Calculated properties

- Zn2SnO4 (P4122) with Ti on 3.12% of the Zn sites (7.7×10²⁰ cm⁻³), periodic array of neutral dopants, site beside 6 O, at the undoped r2SCAN lattice, no spin-orbit coupling: TASK on r2SCAN geometries (remark: not checked against measurements; one dopant per cell can't show mixed charge states) number of conduction electrons per impurity atom 1
- InGaZnO4 (R3m) with W on 6.25% of the Ga sites (7.7×10²⁰ cm⁻³), crystal with Ga and Zn in separate layers, periodic array of neutral dopants, at the undoped r2SCAN lattice, site symmetry 3m, no spin-orbit coupling: DFT-r2SCAN (remark: not checked against measurements; another form is close in energy, and other methods may prefer it; one dopant per cell can't show mixed charge states) number of conduction electrons per impurity atom 1
- MgZnO<sub>2</sub> (Pmc21) with 3.12% of the O sites occupied by Cl (1.3×10²¹ cm⁻³), ordered alloy, periodic array of neutral dopants, site beside 2 Mg and 2 Zn, at the undoped r2SCAN lattice, site symmetry m, no spin-orbit coupling: HSE06 on r2SCAN geometries (remark: not checked against measurements; another form is close in energy, and other methods may prefer it) number of conduction electrons per impurity atom 1
- GaAlAs<sub>2</sub> in the P-4m2 structure with 6.25% Te occupancy of the As sublattice (1.4×10²¹ cm⁻³), ordered alloy, periodic array of neutral dopants, at the undoped r2SCAN lattice, no spin-orbit coupling: DFT-r2SCAN (remark: not checked against measurements) number of conduction electrons per impurity atom 1
- α-Ga<sub>2</sub>O<sub>3</sub>:Hf (R-3c) with Hf_Ga on 3.12% of Ga sites, 1.3×10²¹ cm⁻³, periodic array of neutral dopants, at the undoped r2SCAN lattice, no spin-orbit coupling: TASK on r2SCAN geometries (remark: not checked against measurements) number of conduction electrons per impurity atom 1
- InGaZnO<sub>4</sub>:Ti (R3m) at a doping concentration of 4.9×10²⁰ cm⁻³ (4% of Zn replaced), crystal with Ga and Zn in separate layers, periodic array of neutral dopants, at the undoped r2SCAN lattice, no spin-orbit coupling: TASK on r2SCAN geometries (remark: not checked against measurements) number of conduction electrons per impurity atom 2
- Zn2SnO4 (P4122) with W on 6.25% of the Sn sites (7.7×10²⁰ cm⁻³), periodic array of neutral dopants, at the undoped r2SCAN lattice, no spin-orbit coupling: LAK on r2SCAN geometries (remark: not checked against measurements; one dopant per cell can't show mixed charge states; dopant states pin the Fermi level, so the carrier count is an estimate) number of conduction electrons per impurity atom 0.79
- BP (space group F-43m) doped with 6.7×10²⁰ cm⁻³ Si occupying 1.56% of the B sublattice, periodic array of neutral dopants, at the undoped r2SCAN lattice, no spin-orbit coupling: HSE06 on r2SCAN geometries (remark: not checked against measurements) number of conduction electrons per impurity atom 1, calculated band gap of the pristine host 1.963 eV